Computed values

| crystal | case | theory | remark | result |
|---|---|---|---|---|
| the gas-phase reaction CoCp2 + SiCl(OSiH3)3 → CoCpCl + Si(OSiH3)3(cyclo[CHCHCHCHCH]) | second reactant: a molecular model of a chloride; surface modeled: silica | r2SCAN-D4//ωB97X-D3(BJ) | not checked against measurements | activation enthalpy at 298 K (from separated reactants, quartet path) 159.6 kJ/mol |
| gas-phase abstraction Co(Me-amd)2 + OH → Co(CH3NC(CH2)NCH3)(Me-amd) + H2O | Me-amd: N,N'-dimethylacetamidinate | ωB97M-V//ωB97X-D3(BJ) | this method missed its lab check on activation energies | activation enthalpy at 298 K (from separated reactants, quintet path) -38.3 kJ/mol |
| gas-phase abstraction MoH2(EtCp)2 + OH → MoH2(cyclo[C(CH2CH2)CHCHCHCH])(EtCp) + H2O | - | r2SCAN-D4//ωB97X-D3(BJ) | the same calculation in ωB97M-V missed its lab check on activation energies | activation enthalpy at 298 K (from separated reactants, doublet path) -26.0 kJ/mol |
| reaction of Sn(CH3O)Cl3 with CH3OH to form Sn(CH3O)2Cl2 and HCl in the gas phase | - | ωB97M-V//ωB97X-D3(BJ) | this method missed its lab check on activation energies; the saddle lies below the separated products | activation enthalpy at 298 K (from separated reactants, singlet path) 39.8 kJ/mol |
| protolytic ligand substitution of PtCl2(CO)2(g) with (CH3)2NNH2(g) that produces Pt(CH3N(CH3)NH)Cl(CO)2(g) and releases HCl(g) | - | PW6B95-D3(BJ)//ωB97X-D3(BJ) | the same calculation in ωB97M-V missed its lab check on activation energies | activation enthalpy at 298 K (from separated reactants, singlet path) 136.5 kJ/mol |
| formation of Co(C2H5)Cl2I from CoCl2 and CH3CH2I by gas-phase oxidative addition | - | PW6B95-D3(BJ)//ωB97X-D3(BJ) | the same calculation in ωB97M-V missed its lab check on activation energies; the saddle lies below the product; backside and radical paths weren't searched | activation enthalpy at 298 K (from separated reactants, quartet path) 64.9 kJ/mol |
| the gas-phase reaction MoH2Cp2 + cyclo[CH2SiH2CH2SiH2] → MoH(CH2SiH2CH2SiH3)Cp2 | second reactant: a molecular model of a carbosilane ring of two Si; surface modeled: a low-k organosilicate | r2SCAN-D4//ωB97X-D3(BJ) | not checked against measurements | activation enthalpy at 298 K (from separated reactants, singlet path) 230.9 kJ/mol |
| the gas-phase ligand exchange AlH(CH3)2 + GeH4 → AlH2(CH3) + GeH3CH3 | - | r2SCAN-D4//ωB97X-D3(BJ) | not checked against measurements | activation enthalpy at 298 K (from separated reactants, singlet path) 98.2 kJ/mol |